Relaxed structures from a DFT study of Sc on Hf's site near the interface of amorphous HfO2 on amorphous InGaZn4O7

They can include metastable forms and reference structures, such as a clean host or a free molecule. Learned potentials proposed many of the starting structures, and made any amorphous part.

A periodic cell (Ga11Hf39In11O157ScZn44, charge -1), relaxed in r2SCAN:
263
Lattice="11 0 0 0 11 0 0 0 26.5684" pbc="T T T"
O 4.372 8.601 0.138
O 10.94 7.095 0.557
O 2.933 6.463 0.656
In 1.448 2.502 0.821
O 6.761 8.952 0.905
O 9.701 9.476 0.886
Zn 0.141 10.766 1.039
Zn 7.323 7.09 1.106
O 6.159 5.528 1.324
Zn 5.897 1.771 1.395
Zn 2.834 8.351 1.433
O 1.271 4.462 1.46
O 1.833 9.942 1.526
O 5.15 10.96 1.518
In 7.974 10.497 1.576
O 10.845 1.559 2.021
Zn 4.409 6.013 1.955
Zn 3.308 0.047 2.14
Zn 10.158 7.914 2.173
O 7.79 1.421 2.325
O 2.611 1.852 2.457
Zn 5.519 9.131 2.485
O 5.41 3.2 2.587
O 8.893 4.11 2.677
Zn 6.917 4.348 2.693
Ga 9.29 2.345 2.773
O 8.414 7.241 2.779
O 4.224 7.791 2.871
Zn 1.463 5.16 3.202
O 3.444 5.405 3.602
O 0.111 6.495 3.649
O 7.029 9.939 3.572
Zn 0.98 1.829 3.701
In 3.729 3.198 3.719
O 10.249 9.161 3.908
O 3.977 10.583 4.003
In 9.039 5.7 4.116
Zn 5.779 0.233 4.364
O 1.712 3.513 4.436
Zn 8.197 8.673 4.434
O 9.955 1.871 4.515
O 7.085 4.875 4.62
Ga 3.617 7.037 4.593
O 2.185 8.344 4.572
Zn 10.137 10.931 4.706
Ga 0.398 7.946 4.761
O 5.017 2.054 5.031
O 1.258 0.289 5.088
Ga 2.731 10.026 5.159
Zn 6.356 3.356 5.462
O 8.275 7.192 5.664
O 5.047 7.373 5.705
Zn 1.048 4.683 5.911
O 10.047 4.957 5.857
Zn 9.56 3.065 6.099
Zn 6.527 6.139 6.093
O 8.895 10.391 6.095
O 2.377 6.09 6.258
O 6.006 10.844 6.372
Ga 1.173 1.35 6.636
O 0.09 7.934 6.57
O 7.763 2.42 6.721
Zn 5.36 8.98 6.737
Zn 4.672 1.3 6.767
Ga 7.688 0.501 6.92
O 0.457 2.998 6.928
O 5.343 4.495 6.865
O 3.298 9.485 6.871
In 9.466 6.573 7.322
O 2.847 1.125 7.378
Zn 10.204 9.575 7.358
Zn 3.711 5.304 7.471
Zn 1.999 7.67 7.539
O 0.08 0.322 7.711
O 7.622 5.53 7.951
O 6.347 8.343 8.334
In 6.575 3.655 8.407
O 5.223 2.015 8.508
Ga 2.677 10.463 8.454
O 7.709 0.275 8.733
Zn 0.646 3.881 8.726
O 10.664 5.549 8.73
O 9.395 8.396 8.73
O 3.496 6.907 8.832
O 1.454 9.106 8.813
O 2.609 4.153 8.868
Zn 3.318 2.369 9.222
Ga 0.252 0.936 9.454
Zn 4.647 8.357 9.46
Zn 5.776 0.534 9.603
In 6.749 6.455 9.601
O 4.217 10.259 9.561
O 2.061 0.784 9.813
In 7.706 9.344 9.792
O 10.722 2.607 9.868
O 5.349 4.892 9.992
In 10.931 8.943 10.286
Zn 8.29 1.376 10.41
O 7.379 3.135 10.387
In 3.299 5.505 10.436
O 10.111 10.882 10.383
Ga 10.296 5.901 10.475
O 8.44 6.117 10.874
O 6.091 7.997 10.851
O 0.567 7.115 11.004
O 6.938 -0.001 11.087
O 4.042 2.141 11.066
Zn 5.583 3.363 11.355
In 3.361 0.029 11.513
O 8.943 8.861 11.485
Zn 8.428 4.269 11.648
O 10.435 4.559 11.747
Zn 10.809 2.633 11.853
O 1.62 9.819 11.881
O 3.735 6.927 12.028
O 2.291 4.616 12.072
Zn 2.093 7.969 12.069
Zn 9.364 10.637 12.233
O 9.088 1.625 12.268
Zn 2.715 2.671 12.49
Zn 8.268 7.39 12.54
O 4.743 9.773 12.49
Ga 5.165 7.989 12.571
Zn 6.366 10.806 12.944
O 1.013 1.791 13.087
O 5.181 4.065 13.121
Zn 0.613 5.47 13.096
O 6.514 7.051 13.443
O 3.744 0.939 13.471
O 8.193 4.121 13.568
Zn 3.512 5.129 13.593
Zn 1.035 10.866 13.561
O 6.528 1.644 13.732
O 1.389 7.241 13.694
Ga 8.261 2.285 13.838
O 10.221 10.011 13.843
O 9.526 6.702 13.861
Zn 6.488 5.085 14.05
Zn 10.719 8.155 14.301
O 7.195 9.615 14.268
O 3.02 3.26 14.402
Hf 4.819 2.296 14.676
O 0.008 4.383 14.659
O 4.489 8.374 14.687
Zn 4.06 10.356 14.663
O 2.069 9.997 14.997
O 9.259 1.48 15.136
Sc 1.185 2.817 15.103
Hf 9.337 5.294 15.339
O 3.165 5.926 15.346
Hf 2.535 7.843 15.357
Hf 8.767 10.342 15.38
Hf 6.532 7.877 15.526
O 7.299 5.932 15.636
O 5.232 3.871 15.95
O 4.794 0.773 16.045
O 0.625 7.819 16.092
O 8.47 8.365 16.133
O 8.271 3.78 16.216
O 0.78 1.32 16.305
O 7.597 0.428 16.625
O 10.325 9.98 16.565
O 2.009 3.541 16.878
Hf 3.521 4.821 17.031
O 5.343 6.571 16.982
O 5.875 9.12 17
Hf 1.328 10.44 16.995
Hf 8.838 2.078 17.188
O 9.805 6.033 17.157
O 2.895 8.806 17.152
Hf 6.668 4.688 17.372
Hf 10.15 8.039 17.456
Hf 5.867 0.091 17.691
O 10.279 3.503 18.076
Hf 4.461 7.952 18.166
O 2.147 0.662 18.322
Hf 1.017 2.299 18.337
O 7.296 2.808 18.288
O 10.126 0.977 18.353
O 3.007 6.261 18.364
O 4.919 4.244 18.456
O 0.411 9.365 18.616
O 7.679 5.809 18.755
O 8.795 8.64 18.937
O 4.714 9.888 18.956
O 7.425 0.213 19.097
O 5.109 1.499 19.222
Hf 9.58 5.104 19.178
O 0.281 6.823 19.319
O 2.277 3.761 19.355
Hf 9.312 10.604 19.599
O 5.615 7.418 19.817
Hf 4.17 3.22 20.052
Hf 1.832 5.639 20.105
Hf 7.185 1.975 20.324
Hf 7.65 7.662 20.279
O 8.64 3.615 20.371
Hf 1.05 8.744 20.389
O 0.611 1.964 20.454
O 2.391 10.262 20.639
Hf 4.336 10.958 20.56
O 10.925 4.672 20.745
O 2.708 7.55 20.69
O 8.947 1.107 20.887
O 8.956 6.376 20.944
O 10.846 10.306 21.045
O 5.881 3.417 21.1
O 3.336 1.659 21.185
O 3.599 5.028 21.209
O 8.318 9.489 21.313
O 6.127 0.51 21.463
Hf 10.044 2.718 21.508
Hf 4.672 7.323 21.66
Hf 1.56 0.737 21.79
O 4.712 9.403 21.868
O 10.932 7.933 22.064
O 6.698 7.932 22.155
O 1.39 5.887 22.33
Hf 10.193 5.862 22.47
O 7.792 2.491 22.69
O 5.725 5.856 22.683
Hf 6.587 9.994 22.692
O 10.825 1.132 22.929
O 1.717 3.208 22.914
Hf 9.886 9.835 22.858
Hf 6.511 4.03 22.978
O 1.535 9.686 23.026
Hf 2.938 4.634 23.134
O 10.286 3.895 23.186
O 3.571 7.292 23.375
Hf 1.537 7.671 23.448
O 8.265 5.449 23.453
O 4.602 3.44 23.628
O 8.268 10.841 23.575
O 2.347 0.956 23.769
O 8.834 8.219 23.782
Hf 7.091 7.044 24.093
O 5.697 0.569 24.256
Hf 0.509 2.449 24.459
O 10.96 6.696 24.492
O 6.046 8.864 24.504
Hf 7.739 1.481 24.632
Hf 4.033 1.844 24.844
O 10.723 9.684 24.783
Zn 9.112 4.111 24.887
O 2.46 5.651 24.852
O 7.153 3.549 24.991
Hf 1.798 10.406 24.988
O 9.524 2.07 25.103
O 5.583 6.099 25.28
O 2.116 8.389 25.283
Hf 3.898 7.147 25.468
O 2.363 2.899 25.552
Hf 9.835 8.07 25.643
O 10.961 4.091 25.728
O 3.627 10.995 25.772
O 8.172 6.977 25.918
Hf 5.539 10.168 26.049
O 0.798 0.867 26.053
O 7.25 0.393 26.332
Zn 5.877 4.375 26.27
O 5.046 2.594 26.388
Hf 1.073 5.628 26.381

A periodic cell (Ga11Hf39In11O157ScZn44, charge +1), relaxed in r2SCAN:
263
Lattice="11 0 0 0 11 0 0 0 26.5684" pbc="T T T"
O 4.407 8.6 0.054
O 2.956 6.451 0.6
O 10.958 7.117 0.572
In 1.502 2.554 0.793
O 6.767 8.984 0.901
O 9.705 9.504 0.928
Zn 0.111 10.832 1.026
Zn 7.324 7.125 1.121
O 6.159 5.563 1.311
Zn 2.841 8.378 1.315
O 1.862 9.998 1.304
Zn 5.871 1.814 1.427
O 1.29 4.501 1.427
O 5.169 10.988 1.514
In 7.968 10.538 1.581
Zn 4.39 6.001 1.929
O 10.845 1.614 1.99
Zn 3.306 0.067 2.092
Zn 10.153 7.929 2.198
O 7.77 1.47 2.302
O 2.609 1.872 2.441
Zn 5.526 9.177 2.478
O 5.359 3.269 2.578
Ga 9.28 2.383 2.749
O 8.868 4.146 2.68
Zn 6.895 4.376 2.699
O 8.399 7.271 2.796
O 4.211 7.837 2.779
Zn 1.435 5.19 3.188
O 3.415 5.468 3.605
O 7.023 9.973 3.577
Zn 0.961 1.855 3.681
In 3.697 3.235 3.732
O 0.084 6.509 3.664
O 10.248 9.174 3.933
O 3.951 10.582 3.967
In 9.003 5.72 4.129
Zn 5.747 0.246 4.367
O 1.682 3.545 4.42
Zn 8.176 8.689 4.438
O 9.934 1.887 4.491
Ga 3.657 7.139 4.482
O 7.042 4.895 4.628
O 2.176 8.355 4.587
Zn 10.109 10.953 4.691
Ga 0.388 7.947 4.788
O 4.986 2.074 5.026
O 1.249 0.318 5.074
Ga 2.716 10.053 5.157
Zn 6.317 3.379 5.48
O 8.22 7.212 5.683
O 5.015 7.42 5.678
Zn 0.982 4.676 5.917
O 9.986 4.959 5.87
Zn 9.513 3.062 6.081
Zn 6.474 6.162 6.09
O 8.862 10.438 6.092
O 2.247 6.054 6.392
O 5.979 10.862 6.379
Ga 1.146 1.35 6.633
O 0.03 7.943 6.586
O 7.725 2.443 6.736
Zn 4.636 1.308 6.758
Zn 5.326 9.004 6.753
Ga 7.652 0.531 6.931
O 0.4 2.981 6.93
O 5.31 4.536 6.894
O 3.296 9.556 6.871
In 9.411 6.568 7.33
Zn 10.129 9.576 7.327
O 2.818 1.174 7.403
Zn 3.656 5.3 7.477
Zn 1.898 7.598 7.604
O 0.109 0.265 7.717
O 7.578 5.551 8.012
In 6.554 3.679 8.428
O 6.301 8.353 8.371
O 5.212 2.041 8.489
Ga 2.642 10.466 8.451
Zn 0.592 3.885 8.71
O 10.63 5.566 8.744
O 9.345 8.414 8.737
O 7.694 0.29 8.751
O 2.552 4.151 8.935
O 3.48 6.889 8.896
O 1.478 9.06 8.855
Zn 3.286 2.364 9.178
Ga 0.225 0.921 9.444
Zn 4.587 8.373 9.465
Zn 5.757 0.566 9.585
In 6.684 6.487 9.648
O 4.2 10.28 9.572
O 2.028 0.78 9.822
O 10.65 2.587 9.835
In 7.662 9.364 9.81
O 5.326 4.901 10.09
In 10.883 8.92 10.241
Zn 8.258 1.384 10.434
O 7.33 3.131 10.433
O 10.123 10.871 10.423
In 3.275 5.478 10.466
Ga 10.252 5.898 10.486
O 8.401 6.13 10.894
O 6.007 8.055 10.904
O 4.029 2.135 11.018
O 0.522 7.115 11.034
O 6.889 0.021 11.103
Zn 5.536 3.354 11.403
In 3.385 0.066 11.479
O 8.903 8.872 11.503
Zn 8.377 4.284 11.657
Zn 10.748 2.615 11.79
O 10.405 4.545 11.751
O 1.692 9.812 11.875
O 3.723 6.9 12.118
Zn 2.053 7.947 12.059
O 2.295 4.563 12.195
O 9.058 1.606 12.312
Zn 9.367 10.622 12.257
Zn 2.718 2.68 12.482
Zn 8.251 7.383 12.546
Ga 5.142 8.04 12.637
O 4.706 9.884 12.653
O 0.975 1.758 13.039
Zn 6.442 10.826 12.975
Zn 0.565 5.453 13.12
O 5.001 3.986 13.228
O 6.499 7.014 13.444
O 3.679 1.208 13.467
Zn 3.528 5.334 13.548
Zn 1.084 10.774 13.494
O 8.105 4.129 13.57
O 1.401 7.212 13.714
O 9.554 6.689 13.833
O 6.559 1.628 13.867
Ga 8.28 2.304 13.901
O 10.261 10.006 13.875
Zn 6.394 5.043 14.11
Zn 10.732 8.127 14.334
O 7.252 9.599 14.278
O 10.958 4.328 14.644
Zn 4.077 10.376 14.631
O 4.539 8.327 14.675
Hf 4.834 2.281 14.778
Sc 0.653 2.492 14.953
O 2.134 10.004 14.963
O 9.485 1.604 15.13
O 2.727 2.898 15.132
Hf 9.311 5.291 15.31
Hf 2.59 7.825 15.342
O 3.16 5.883 15.356
Hf 8.848 10.309 15.423
Hf 6.595 7.89 15.497
O 7.31 5.945 15.646
O 4.848 0.681 16.024
O 5.267 3.899 15.963
O 0.695 7.912 16.112
O 8.553 8.358 16.102
O 8.275 3.756 16.205
O 0.796 1.254 16.43
O 2.361 3.384 16.484
O 7.668 0.502 16.552
O 10.35 9.993 16.677
O 5.318 6.536 16.98
O 5.979 9.1 17.011
Hf 1.403 10.345 17.011
Hf 3.632 4.919 17.13
O 9.838 6.021 17.088
O 2.999 8.822 17.1
Hf 8.878 2.098 17.259
Hf 6.745 4.719 17.395
Hf 10.226 7.992 17.512
Hf 5.944 0.087 17.69
O 10.397 3.503 17.99
Hf 4.537 7.984 18.165
O 2.22 0.571 18.349
O 7.377 2.885 18.338
O 10.173 1.003 18.433
Hf 1.039 2.171 18.366
O 3.047 6.372 18.399
O 5.029 4.314 18.487
O 0.572 9.257 18.64
O 7.761 5.862 18.74
O 2.374 3.848 18.913
O 8.855 8.656 18.94
O 4.782 9.911 18.949
O 7.506 0.297 19.057
Hf 9.674 5.103 19.144
O 5.154 1.509 19.162
O 0.235 6.71 19.194
Hf 9.329 10.614 19.655
O 5.656 7.439 19.82
Hf 4.209 3.216 20
Hf 1.841 5.641 20.061
Hf 7.707 7.648 20.274
O 0.724 1.965 20.417
Hf 7.253 2.035 20.387
O 8.747 3.632 20.376
Hf 4.403 0.008 20.548
Hf 1.142 8.822 20.473
O 0.037 4.632 20.683
O 2.478 10.284 20.742
O 2.713 7.505 20.752
O 9.009 1.147 20.927
O 9.021 6.364 20.929
O 3.386 1.7 21.149
O 5.888 3.464 21.056
O 10.901 10.349 21.053
O 3.43 4.79 21.18
O 8.367 9.514 21.303
O 6.189 0.535 21.43
Hf 10.169 2.747 21.49
Hf 4.714 7.421 21.68
Hf 1.628 0.778 21.876
O 4.798 9.458 21.854
O 10.986 7.923 22.039
O 6.768 7.94 22.151
O 1.388 5.845 22.346
Hf 10.191 5.896 22.502
O 5.668 5.882 22.595
O 7.701 2.518 22.659
Hf 6.682 10.008 22.665
O 1.588 3.029 22.809
Hf 9.984 9.879 22.912
O 10.84 1.107 22.952
Hf 6.46 4.079 22.981
Hf 2.807 4.471 23.12
O 1.45 9.684 23.076
O 10.257 3.927 23.165
O 8.252 5.491 23.445
O 3.622 7.464 23.392
Hf 1.577 7.638 23.456
O 4.564 3.438 23.592
O 8.323 10.888 23.557
O 2.465 0.873 23.779
O 8.905 8.255 23.785
Hf 7.145 7.099 24.116
O 5.715 0.612 24.247
Hf 0.434 2.442 24.504
O 10.961 6.718 24.495
O 6.143 8.927 24.474
Hf 7.712 1.505 24.61
O 2.454 5.691 24.754
Hf 4.068 1.84 24.855
Zn 9.086 4.154 24.889
O 10.72 9.771 24.875
O 7.14 3.578 24.971
O 9.495 2.112 25.116
Hf 1.831 10.394 25.066
O 5.632 6.101 25.224
O 2.085 8.363 25.313
O 2.35 2.973 25.433
Hf 3.935 7.125 25.425
O 10.947 4.138 25.7
Hf 9.865 8.119 25.68
O 3.665 0.032 25.823
O 8.192 7.036 25.932
O 0.824 0.939 26.041
Hf 5.575 10.186 26.04
O 7.279 0.404 26.306
Zn 5.899 4.397 26.282
Hf 1.084 5.671 26.344
O 5.038 2.633 26.402

A periodic cell (Ga11Hf39In11O157ScZn44, net moment 1 μB), relaxed in r2SCAN:
263
Lattice="11 0 0 0 11 0 0 0 26.5684" pbc="T T T"
O 4.401 8.603 0.115
O 2.959 6.459 0.647
O 10.95 7.104 0.558
In 1.454 2.52 0.84
O 6.771 8.959 0.911
O 9.71 9.482 0.889
Zn 0.13 10.79 1.049
Zn 7.335 7.098 1.114
O 6.17 5.537 1.31
Zn 5.89 1.788 1.43
Zn 2.865 8.362 1.423
O 1.879 9.975 1.352
O 1.28 4.48 1.471
O 5.17 10.97 1.506
In 7.98 10.503 1.589
O 10.843 1.569 2.025
Zn 4.421 6.005 1.968
Zn 3.318 0.059 2.118
Zn 10.156 7.913 2.184
O 7.787 1.438 2.302
O 2.611 1.852 2.466
Zn 5.529 9.136 2.498
O 5.38 3.239 2.573
O 8.887 4.121 2.68
Zn 6.911 4.358 2.698
Ga 9.284 2.357 2.779
O 8.412 7.252 2.785
O 4.222 7.801 2.858
Zn 1.458 5.178 3.217
O 3.441 5.419 3.606
O 0.102 6.512 3.648
O 7.032 9.954 3.577
Zn 0.973 1.84 3.712
In 3.719 3.21 3.735
O 10.252 9.18 3.908
O 3.97 10.583 3.98
In 9.027 5.711 4.125
Zn 5.769 0.236 4.373
O 1.704 3.527 4.434
O 9.945 1.877 4.518
Zn 8.2 8.703 4.469
O 7.073 4.881 4.621
Ga 3.608 7.049 4.596
O 2.18 8.361 4.559
Zn 10.132 10.942 4.728
Ga 0.394 7.959 4.765
O 5.013 2.061 5.029
O 1.261 0.302 5.087
Ga 2.733 10.038 5.158
Zn 6.354 3.361 5.476
O 8.262 7.201 5.671
O 5.043 7.388 5.697
Zn 1.037 4.698 5.914
O 10.037 4.966 5.86
Zn 9.552 3.073 6.107
Zn 6.514 6.145 6.095
O 8.879 10.38 6.101
O 2.372 6.103 6.254
O 5.997 10.849 6.37
Ga 1.17 1.362 6.636
O 0.08 7.94 6.57
O 7.757 2.422 6.726
Zn 5.356 8.987 6.74
Zn 4.668 1.308 6.772
Ga 7.678 0.502 6.93
O 0.454 3.01 6.92
O 5.335 4.504 6.871
O 3.296 9.504 6.871
In 9.454 6.584 7.328
O 2.84 1.138 7.389
Zn 10.203 9.574 7.376
Zn 3.697 5.306 7.471
Zn 1.982 7.674 7.543
O 0.059 0.335 7.694
O 7.612 5.533 7.961
O 6.338 8.354 8.343
In 6.568 3.659 8.417
O 5.217 2.022 8.509
Ga 2.661 10.475 8.456
O 7.684 0.278 8.743
Zn 0.631 3.895 8.718
O 10.67 5.575 8.728
O 3.483 6.919 8.832
O 9.397 8.4 8.752
O 1.431 9.121 8.799
O 2.596 4.159 8.869
Zn 3.304 2.373 9.218
Ga 0.216 0.949 9.436
Zn 4.629 8.376 9.454
Zn 5.731 0.549 9.637
In 6.726 6.47 9.597
O 4.177 10.265 9.595
O 2.022 0.791 9.816
O 10.654 2.619 9.815
In 7.711 9.356 9.798
O 5.335 4.902 10.009
In 10.955 8.969 10.318
Zn 8.27 1.361 10.417
O 7.361 3.127 10.402
In 3.279 5.525 10.432
O 10.079 10.899 10.377
Ga 10.283 5.929 10.467
O 8.422 6.134 10.87
O 6.052 8.005 10.854
O 0.551 7.123 11.036
O 4.046 2.115 11.052
O 6.905 10.988 11.093
Zn 5.56 3.36 11.355
In 3.27 0.005 11.535
O 8.94 8.884 11.507
Zn 8.411 4.28 11.628
O 10.404 4.568 11.724
Zn 10.77 2.644 11.785
O 1.541 9.79 11.908
O 2.271 4.615 12.049
O 3.706 6.902 12.079
Zn 2.054 7.958 12.153
O 9.072 1.608 12.292
Zn 9.42 10.641 12.256
Zn 2.697 2.683 12.419
Zn 8.287 7.393 12.528
Ga 5.152 7.964 12.567
O 4.688 9.752 12.553
O 1.007 1.812 12.949
Zn 6.348 10.786 12.932
O 5.16 4.054 13.141
Zn 0.59 5.405 13.088
O 6.542 7.073 13.428
O 3.674 0.932 13.468
O 8.174 4.114 13.562
Zn 3.48 5.134 13.587
O 6.475 1.638 13.706
Ga 8.2 2.277 13.811
O 1.375 7.127 13.756
Zn 1.005 10.967 13.757
O 9.517 6.699 13.876
O 10.166 9.985 13.913
Zn 6.481 5.116 13.978
Zn 10.742 8.135 14.296
O 2.984 3.264 14.368
O 7.094 9.664 14.366
Hf 4.765 2.276 14.641
O 10.941 4.304 14.645
Zn 4.062 10.272 14.571
O 4.499 8.238 14.707
O 2.155 9.771 14.886
Sc 1.175 2.739 15.009
O 9.057 1.438 15.204
Hf 9.307 5.273 15.312
O 3.136 5.804 15.412
Hf 2.559 7.744 15.392
Hf 8.728 10.305 15.411
Hf 6.48 7.848 15.544
O 7.246 5.904 15.611
O 0.883 0.911 15.651
O 4.782 0.7 15.991
O 5.147 3.775 16.02
O 0.624 7.944 16.131
O 8.434 8.333 16.141
O 8.219 3.799 16.244
O 10.231 9.979 16.651
Hf 1.284 10.318 16.844
O 7.611 0.377 16.888
O 1.908 3.336 16.861
O 5.363 6.546 17.033
O 5.804 9.084 17.028
Hf 3.425 4.644 17.054
O 9.818 6.015 17.127
Hf 8.805 2.142 17.222
O 2.872 8.749 17.179
Hf 6.608 4.731 17.367
Hf 10.108 8.01 17.464
Hf 5.708 0.036 17.663
O 1.988 0.674 18.1
O 10.266 3.507 18.075
Hf 4.408 7.883 18.212
O 10.172 1.014 18.289
O 7.284 2.804 18.34
O 2.97 6.186 18.322
Hf 0.959 2.3 18.481
O 4.896 4.238 18.489
O 7.686 5.81 18.747
O 0.326 9.393 18.669
O 8.777 8.649 18.922
O 7.4 0.113 19.045
O 4.619 9.867 18.97
O 5.073 1.475 19.208
Hf 9.578 5.124 19.185
O 2.297 3.757 19.315
O 0.287 6.824 19.311
Hf 9.45 10.563 19.556
O 5.639 7.43 19.829
Hf 4.178 3.222 20.081
Hf 1.849 5.645 20.088
Hf 7.205 2.018 20.317
Hf 7.667 7.682 20.287
O 8.646 3.655 20.387
Hf 1.085 8.747 20.381
O 0.635 1.968 20.503
O 2.78 7.564 20.581
O 2.389 10.296 20.614
Hf 4.346 10.953 20.58
O 10.947 4.66 20.737
O 8.979 1.125 20.758
O 8.989 6.398 20.935
O 5.896 3.408 21.109
O 10.878 10.324 21.057
O 3.354 1.651 21.22
O 3.599 5.013 21.197
O 8.367 9.505 21.282
O 6.211 0.478 21.37
Hf 10.024 2.727 21.541
Hf 4.701 7.354 21.668
Hf 1.583 0.722 21.856
O 4.727 9.431 21.899
O 10.969 7.964 22.059
O 6.724 7.963 22.156
O 1.417 5.927 22.306
Hf 10.222 5.877 22.468
O 7.851 2.509 22.64
O 5.758 5.869 22.647
Hf 6.626 10.012 22.698
O 10.823 1.145 22.931
O 1.742 3.226 22.934
Hf 9.914 9.844 22.87
Hf 6.551 4.052 22.975
O 1.586 9.714 23.048
Hf 2.957 4.656 23.135
O 10.309 3.92 23.189
O 8.288 5.469 23.443
O 3.577 7.293 23.361
Hf 1.544 7.69 23.474
O 8.302 10.872 23.548
O 4.63 3.469 23.625
O 2.333 0.978 23.815
O 8.852 8.246 23.781
Hf 7.118 7.06 24.097
O 5.737 0.586 24.202
Hf 0.54 2.452 24.479
O 10.962 6.706 24.482
O 6.085 8.88 24.496
Hf 7.759 1.486 24.644
Hf 4.06 1.873 24.847
O 2.458 5.668 24.842
O 10.757 9.683 24.785
Zn 9.147 4.124 24.892
O 7.186 3.558 24.962
O 9.545 2.086 25.097
Hf 1.833 10.413 25.057
O 5.604 6.096 25.25
O 2.136 8.383 25.299
Hf 3.917 7.142 25.468
O 2.404 2.912 25.58
O 10.993 4.095 25.732
Hf 9.848 8.085 25.657
O 3.682 0.015 25.751
O 8.184 6.99 25.916
Hf 5.572 10.169 26.048
O 0.804 0.893 26.06
O 7.298 0.366 26.302
Zn 5.912 4.383 26.264
O 5.116 2.585 26.368
Hf 1.094 5.64 26.396
